Calculated properties

- bare (0001) surface of α-Al<sub>2</sub>O<sub>3</sub>, reaction Al* + GaCl3(g) → [1 Ga in Al's place]* + AlCl3(g) at a top Al atom (originally bonded to 3 O), periodic surface cell, 1.37 nm² in area: RPBE//r2SCAN+rVV10 (remark: not checked against measurements) ΔE<sub>conv</sub> 1.23 eV
- clean TiO<sub>2</sub>(110) (rutile), reaction Ti* + 2 GaCl3(g) → [2 Ga in Ti's place, with 2 Cl adsorbed]* + TiCl4(g) at a top Ti atom (originally bonded to 5 O), periodic surface cell, 1.15 nm² in area: RPBE//r2SCAN+rVV10 (remark: not checked against measurements; sensitive to the slab's thickness; the new atom lies far from the old one's site) ΔE<sub>conv</sub> -0.04 eV
- Y<sub>2</sub>O<sub>3</sub> (bixbyite), (111) surface, no adsorbates, reaction Y* + GeCl4(g) → [1 Ge in Y's place, with 1 Cl adsorbed]* + YCl3(g) at a top Y atom (originally bonded to 5 O), periodic surface cell, 1.94 nm² in area: RPBE//r2SCAN+rVV10 (remark: not checked against measurements) ΔE<sub>conv</sub> -0.50 eV
- clean SnO<sub>2</sub>(110) (rutile), reaction Sn* + SiBr4(g) → [1 Si in Sn's place]* + SnBr4(g) at a top Sn atom (originally bonded to 5 O), periodic surface cell, 1.29 nm² in area: ωB97M-V//r2SCAN+rVV10 (remark: not checked against measurements; sensitive to the slab's thickness) ΔE<sub>conv</sub> -1.31 eV